Simulation summary

[r2SCAN+SOC] hexagonal Nb3AsP2 (P-6m2): volume = 16.5 Å³/atom
[r²SCAN] orthorhombic BAlAs2 (Pmm2), -3% biaxial strain in the (001) plane (remark: without LO-TO splitting): top optical phonon = 648 cm-1
[GGA-PBEsol] orthorhombic ZnGaPO (Pca2_1): bulk modulus = 100 GPa
[r²SCAN] monoclinic GaCuO2 (C2/m): highest zone-centre vibration of the computed cell = 727.5 cm⁻¹
[GGA-PBEsol] Cs5H4F (C2/m): volume = 29.5 Å³/atom
[optB86b-vdW] Ti3NbC2N2 (P4mm), on the lattice of Ti3VC2N2: density of states within about 0.2 eV of the Fermi level = 0.368 states/eV per atom
[LDA] trigonal Sr2MnI6 (P-31m) (remark: doubtful): mean electron mass = 6.38 m_e
[RPA@r2SCAN] orthorhombic BeCdO2 (Pmc2_1): energy relative to the Pmn21 structure = -24.91 meV/atom
[r²SCAN] rutile GeO2, +2% biaxial strain in the (110) plane, other dimensions held: energy relative to the unstrained cell = 15.17 meV/atom, mean in-plane stress, positive in tension = 13.07 GPa
[HSE06] tetragonal YAlV2O8 (I-4): theoretical band gap = 3.57 eV
[GGA-PBEsol] monoclinic SrNa2SiS3Se (Cm) (remark: doubtful): mean electron mass = 0.27 m_e
[r²SCAN] Be2Zn2S3Te (Amm2), at 4 GPa: lowest optical phonon at the zone centre (negative if imaginary) = 76.10 cm⁻¹, mean electronic relative permittivity = 5.882, long-wavelength refractive index (mean over directions) = 2.425